SnGeSi4 in I-4m2 by GFN1-xTB (tight binding) -> min. optical phonon freq. at Γ (imag. as negative) 57.13 cm⁻¹
Ti2VSi2Ge in #65 by PBEsol -> min. optical phonon freq. at Γ (imag. as negative) 58.91 cm⁻¹, λe-ph 0.867, electron MFP at 300 K 2.903 nm
BaAg2SnS4 (barium silver tin sulfide) in #23 by SevenNet-0 (machine-learned potential) -> min. optical phonon freq. at Γ (imag. as negative) 40.14 cm⁻¹
Y-Ag-Al compound Y3AgAl5 in #189 by PET-MAD-S 1.6 (machine-learned potential) -> min. optical phonon freq. at Γ (imag. as negative) 95.41 cm⁻¹
Co6ZnGaSn4 in P6/mmm, on the lattice of Co6ZnGaGe4 by PET-OMat-S (machine-learned potential) -> min. optical phonon freq. at Γ (imag. as negative) 23.98 cm⁻¹
Al4NP3 in #38 by PET-OMAD-S (machine-learned potential) -> min. optical phonon freq. at Γ (imag. as negative) 88.17 cm⁻¹
InGa3AsSb3 in #156 by HSE06 -> min. optical phonon freq. at Γ (imag. as negative) 33.43 cm⁻¹
Ag5Cu3 in P4/mmm, +1.5% uniaxial strain along [110], other dimensions held by PBEsol -> min. optical phonon freq. at Γ (imag. as negative) 49.82 cm⁻¹
KSnFI2 in #11, (001) in-plane biaxial strain of +1.5% by SevenNet-l3i5+D3(BJ) (machine-learned potential) (remark: doubtful: it relaxed to a cell whose proportions differ from the given one's by over 8%) -> min. optical phonon freq. at Γ (imag. as negative) 34.86 cm⁻¹
Al4AsSb3 in #115, -1% uniaxial strain parallel to [100] by PBEsol -> min. optical phonon freq. at Γ (imag. as negative) 54.29 cm⁻¹, isotropic average of the lattice thermal conductivity tensor at 300 K 26.20 W/m-K, lattice thermal conductivity perpendicular to the c axis at 300 K 27.97 W/m-K, lattice contribution to the c-axis thermal conductivity at 300 K 22.67 W/m-K, orientation-averaged phonon thermal conductivity at 300 K for isotopically pure material 26.61 W/m-K
In3SbTe2 in #71, at 1.5 GPa by PBEsol -> min. optical phonon freq. at Γ (imag. as negative) 42.44 cm⁻¹
TaCu5Al4 in P4/mmm by HSE06 -> min. optical phonon freq. at Γ (imag. as negative) 69.19 cm⁻¹